Simulation summary

Within LDA, C16 Zr₂Fe ([100] axis strained uniaxially by +1.5%) (remark: without LO-TO splitting) is found to have a highest zone-center phonon frequency of 263 cm-1.
ZrWO₅ (space group Pm) (+1% biaxial strain parallel to (001)) was studied in r²SCAN, where its calculated band gap equals 1.0 eV.
Within WC, Heusler VMn₂Al (remark: doubtful) is found to have a density of states within about 0.2 eV of the Fermi level of 0.713 states/eV per atom, a mean Fermi velocity of 2.258 10⁵ m/s, a spin polarisation near the Fermi level of -90.68 % and a largest spin moment on one atom of 1.310 μB. When it is measured, the ordered moment is 1.5 μB (L21, for Mn, 298 K, neutron powder diffraction).
CrTiZrN₃ (space group P3m1) was studied in r²SCAN, where its density of states within about 0.2 eV of the Fermi level equals 0.343 states/eV per atom, its spin polarisation near the Fermi level equals -5.31 % and its largest spin moment on one atom equals 2.572 μB.
Within PET-OMat-S (machine-learned potential), Li₂CoCl₄ (space group Cmmm) is found to have a volume of 19 Å³/atom.
NaLiSe2 (space group P63/mmc) was studied in SevenNet-l3i5 (machine-learned potential), where its lowest optical phonon at the zone centre (negative if imaginary) equals 23.40 cm⁻¹.
Ge₂SbGaTe₅ (space group P3m1) (-3% biaxial strain parallel to (0001)) was studied in LDA, where its density of states within about 0.2 eV of the Fermi level equals 0.360 states/eV per atom.
Mn₂FeNi₉ (space group P4/mmm) was studied in WC, where its calculated band gap equals 0.0 eV.